Simulation summary

When 2H-copper indium oxide is calculated with GW (G0W0@PBE), the theoretical direct band gap is 1.902 eV. We ran DFT-r2SCAN on trigonal Al₄TeSe₂S in P3m1, no. 156 and found that its theoretical direct band gap is 1.830 eV. We ran DFT-PBE on tetragonal CaBaTi₂O₆ in P4/mmm, no. 123 (at the lattice parameters of CaPbTi₂O₆) and found that its theoretical direct band gap is 2.087 eV. When SrPbHf2O6 in I-42m is calculated with DFT-PBE, the theoretical direct band gap is 3.496 eV.